Task: estimate the RPBE//rev-vdW-DF2 result for the elementary step CH3OH* → CH2OH* + H* over Mo(110) in the presence of 1.7 adsorbed PhEt molecules per nm² (1.75 nm² cell, PhEt: ethylbenzene) (remark: the search may have missed a lower arrangement of the layer; the reactant is unbound in this method, so this means little).
Answer: transition-state energy relative to the adsorbed reactant 0.87 eV

Q: What does rev-vdW-DF2 give for the reaction CH3NC(CH3)(O)NCH3* → CH3NC(CH3)O* + CH3N* on Ru(10-15) (remark: this method missed its lab check)?
A: The transition-state energy relative to the adsorbed reactant is 0.51 eV.

Task: estimate the RPBE//rev-vdW-DF2 result for the surface reaction cyclo[CCCHCHCCHCHCH](a) → CCHCHCHCCHCHC(a) on the Rh(111) facet.
Answer: transition-state energy relative to the adsorbed reactant 1.00 eV